MnCo2Sn [Fm-3m], -3% biaxial strain in the (001) plane; hybrid DFT (HSE06) (remark: doubtful; without LO-TO splitting); ω_max(Γ): 236 1/cm
Al4AuCu [I422], on the lattice of Mg4AuCu; DFT (r2SCAN) (remark: without LO-TO splitting); ω_max(Γ): 203 1/cm